GGA-PBEsol run on Fe7NiB4 (space group Cmm2) finished: magnetic moment = 0.99 Bohr magnetons per atom
PET-MAD-S 1.6+D3(BJ) (machine-learned potential) run on PbSi2C3 (space group Imm2), under uniaxial strain of +1.6% in the [010] direction finished: strain energy per atom = 3.366 meV atom⁻¹, uniaxial stress (+ tensile, − compressive) = 5.352 GPa
PBEsol+D3 run on silicon carbide (space group P6_3/mmc) (remark: doubtful: it includes the strain energy of another functional's geometry) finished: total energy with respect to the P3m1 structure = 722.3 meV atom⁻¹
r²SCAN run on Ta2SiC (space group P4/mmm) finished: atomic volume = 14.0 Å^3/atom
r²SCAN run on InFeBaF7 (space group C2/c) finished: magnetic moment = 0.40 Bohr magnetons per atom
PET-OMat-S+D3(BJ) (machine-learned potential) run on ordered Hf0.5Zr0.5SiO4 (space group I-4m2) finished: atomic volume = 10.9 Å^3/atom
GGA-PBE run on NbTaC (space group P-3m1), +1.5% equibiaxial strain in (11-20) finished: strain perpendicular to the (11-20) plane = -0.904 %
r²SCAN run on γ-gallium selenide, +2% equibiaxial strain in (0001) finished: average electron effective mass = 0.13 m_e [experimental value: unstrained GaSe (hexagonal, P63/mmc): electron mass = 0.5 m_e (in the basal plane)]
GGA-PBEsol run on FeCo (space group Pm-3m) finished: ν_VRH = 0.302, longitudinal sound speed in the polycrystalline material = 6.331 km/s, speed of sound (shear waves, polycrystal) = 3.374 km/s, Debye temperature from elastic constants = 505.5 K
GGA-PBE run on Hf2Zr3O10 (space group I4/mmm) finished: a-axis lattice constant = 3.606 Å, cell parameter along the c axis = 25.50 Å, theoretical density = 7.919 g/cm3, average nearest-neighbor distance ⟨dNN⟩ = 2.205 Å
rev-vdW-DF2 run on Sn2AgSbBr8 (space group P4mm) finished: atomic volume = 40.7 Å^3/atom
mBJ run on Hf2BiNaO6 (space group P4mm) finished: average electron effective mass = 1.05 m_e
GGA-PBE run on FeBC (space group P6_3mc), same cell size and shape as OsBC finished: density of electronic states g(E) within roughly 0.2 eV on either side of the Fermi level = 0.313 states/eV per atom, spin polarization ratio near the Fermi energy = -38.36 %, highest spin magnetic moment among all atomic sites = 2.741 Bohr magnetons
GGA-PBE run on La2ScAl3O9 (space group Cmmm) finished: calculated minimum vertical band gap = 2.426 eV
SevenNet-0+D3(BJ) (machine-learned potential) run on HgLi2GeO4 (space group C222_1), under uniaxial strain of -1.5% in the [010] direction finished: atomic volume = 12.7 Å^3/atom
PET-OMAD-S (machine-learned potential) run on PbSnNa2I6 (space group P4/mmm), at p = 1.5 GPa finished: atomic volume = 43.1 Å^3/atom